Simulation summary

sinoite (N2OSi2), +4.5% biaxial strain in the (001) plane, other dimensions held
functional: GLLB-SC
calculated smallest direct gap: 7.112 eV

orthorhombic Ge6NbTi2 (C222)
functional: LDA (VWN)
calculated band gap: 0.0 eV

rhombohedral CrInO2 (R-3m)
functional: GGA-PBEsol
formation energy: -1.5 eV per atom

Pb4CGe3 (P-4m2), -3% biaxial strain in the (001) plane
functional: HSE06 hybrid DFT
lowest optical phonon at the zone centre (negative if imaginary): 26.28 cm⁻¹

hexagonal Gd2O2S
functional: GGA-PBEsol
remark: without LO-TO splitting
highest zone-center phonon: 434 cm⁻¹

trigonal Se2Te2TiW (P3m1)
functional: HSE06 hybrid DFT
remark: doubtful: it includes the strain energy of another functional's geometry
formation energy: -0.6 eV per atom

orthorhombic Ge2KLaO6 (Imm2)
functional: DFT-LDA
formation energy: -2.4 eV per atom

tetragonal AgBa2Sr2 (P4/mmm)
functional: PET-OMat-S (machine-learned potential)
elastic constant C44: 6.33 GPa
Poisson's ratio (Hill average): 0.270
longitudinal speed of sound in a polycrystal: 2.599 km/s
transverse speed of sound in a polycrystal: 1.458 km/s
elastic Debye temperature: 128.4 K

Cu2MgGeTe4 (I-4)
functional: GGA-PBEsol
lowest optical phonon at the zone centre (negative if imaginary): 48.56 cm⁻¹

hexagonal ordered Ba0.5Ca0.5Se (P63/mmc)
functional: HSE06 hybrid DFT
volume: 31 Å³ per atom

CaAuAl (P4/nmm)
functional: PET-MAD-S 1.6 (machine-learned potential)
volume: 22 Å³ per atom

orthorhombic Al4Au3Ca2Pt3 (Cmmm)
functional: r2SCAN meta-GGA
remark: doubtful: the cell and its end members may not have kept one structure
energy of mixing from CaPt3Al2 and CaAu3Al2 in the P6/mmm structure: 22.95 meV/atom

orthorhombic C2CuN3 (Cmcm)
functional: rVV10
formation energy: 0.2 eV per atom

hexagonal AsAuSr (P63/mmc)
functional: GGA-PBEsol
density: 8.266 g/cm³
mean distance to the nearest neighbour: 2.822 Å
lattice constant a: 4.455 Å
lattice constant c: 8.403 Å
mean distance from the Sr site to its 12 nearest neighbours: 3.321 Å

cubic InPd2Zn (Fm-3m)
functional: rVV10
density of states within about 0.2 eV of the Fermi level: 0.389 states/eV per atom
mean Fermi velocity: 9.353 10⁵ m/s

rhombohedral CIrV2 (R3m)
functional: PBEsol+SOC
calculated band gap: 0.0 eV